Simulation summary

The (10-11) surface of Ti7Cr6 in R-3m (12.3 Å film) was studied in HSE, where its density of states within about 0.2 eV of the Fermi level equals 0.715 states/eV per atom. Within HSE, As replacing Si (site 2 of 2) in Al₉FeMg₃Si₅ in P31m, #157 (1 in 15) is found to have a density of states within about 0.4 eV of the Fermi level of 0.183 states/eV per atom. ordered Ta₀.₅Nb₀.₅Se₄I₀.₅Cl₀.₅ in P1, #1 was studied in r²SCAN+D3(BJ), where its formation energy equals -0.60 eV per atom. Within r²SCAN+D3(BJ), a two-dimensional structure of ZrHf₂S₃Se₃ in P31m, #157 (3 layers) (remark: doubtful) is found to have an electron affinity of 5.18 eV. Within r²SCAN, Mg replacing Li in TaLi₃O₄ in I4̄3m, #217 (1 in 12) is found to have a lattice constant a of 8.423 Å, a mean distance from the doped site to its 6 nearest neighbours of 2.093 Å and a change in volume per atom of 0.655 %. Within HSE, BiAu₄Pd₄(110) surface in I4/mmm, #139 (12.3 Å film) (remark: doubtful: it includes the strain energy of another functional's geometry) is found to have a surface energy of 1.09 J/m². Within PET-MAD-S 1.6 (machine-learned potential), Cs2PtF6 in P-3m1 is found to have a volume of 18.7 Å³ per atom. Neutral antisite Pt on the S sublattice (site 1 of 4) in a sheet of Pt₃SnS₈ (36-atom cell) was studied in r²SCAN (remark: doubtful), where its electron affinity equals 4.78 eV. Co₅Cr(100) surface in C2/m, #12 (14.7 Å film) was studied in r²SCAN (remark: doubtful), where its magnetic moment equals 1.41 μB per atom. CaO₂(010) surface in C2/c, #15 (5.3 Å film) was studied in GGA-PBEsol, where its ionization energy equals 3.09 eV. Within LAK, V₇SiAl₄C₄ in Aem2, #39 (far pair) is found to have a density of states within about 0.4 eV of the Fermi level of 0.515 states/eV per atom. Within r²SCAN+SOC, In replacing Al in AlPd₃Sc₂ in P3̄m1, #164 (1 in 8) is found to have a density of states within about 0.4 eV of the Fermi level of 0.527 states/eV per atom.